Simulation summary

Formula  Symmetry  Case  Method  Direction-averaged hole mass mh (harmonic mean) [m₀]
GeSb₂S₄  R3m  +1% [0001] uniaxial strain  LAK  0.677